DFT results

reaction MoHCp2* → MoH(Cp)* + (Cp)* on Mo(321) | rev-vdW-DF2 (remark: this method missed its lab check) | activation barrier from the adsorbed reactant: 0.21 eV
the reaction Al(CH3CH(CH2)CH3)* → Al* + CH3CH(CH2)CH3* on Al/Sc-terminated Al3Sc(111) precovered with 13.8 Al per nm², 1.16 nm² cell | RPBE//rev-vdW-DF2 | activation barrier from the adsorbed reactant: 0.96 eV | reverse activation barrier from the separately adsorbed products: 0.33 eV | energy of the transition state less that on the clean surface, both relative to the gas: -0.15 eV
SiH2I2* dissociation to SiHI2* + H* on Si-terminated RhSi(011), a MnP-type structure indexed with b < a < c | RPBE//rev-vdW-DF2 (remark: it probably has a faster way to split; the saddle is mainly another motion than the bond's breaking; the reactant is unbound in this method, so this means little; the top lies below the separated reactants or products) | activation barrier from the adsorbed reactant: -0.05 eV
reaction H2* → 2 H* on Sc/Si-terminated ScSi(010) (axes c < a < b) | r²SCAN+rVV10//rev-vdW-DF2 (remark: the same calculation in rev-vdW-DF2 missed its lab check; the program warned about an electronic state) | activation barrier from the adsorbed reactant: 0.59 eV | energy of the transition state relative to the gas-phase reactant: 0.35 eV
the reaction SiH2SiH2* → 2 SiH2* on Mo/Si-terminated tetragonal MoSi2(110) | rev-vdW-DF2 (remark: this method missed its lab check) | activation barrier from the adsorbed reactant: 0.47 eV
the reaction RhCl(PF3)2* → Rh(PF3)2* + Cl* on Rh(111) precovered with 3.8 NH per nm², 1.57 nm² cell | r²SCAN+rVV10//rev-vdW-DF2 (remark: the same calculation in rev-vdW-DF2 missed its lab check on clean surfaces' barriers; it may split as it lands; the slab's lower magnetic state isn't used) | activation barrier from the adsorbed reactant: 0.41 eV
the reaction Ir(acac)2* → Ir(acac)* + acac* on Ir(111), acac: acetylacetonate | RPBE//rev-vdW-DF2 (remark: the barrier may be too low, as DFT didn't follow the whole path; DFT didn't follow the whole path; the saddle is mainly another motion than the bond's breaking) | activation barrier from the adsorbed reactant: 0.54 eV
CH3C(O)O* → CH2C(O)O* + H* on Ru(0001) | optB88-vdW//rev-vdW-DF2 (remark: the same calculation in rev-vdW-DF2 missed its lab check) | activation barrier from the adsorbed reactant: 0.95 eV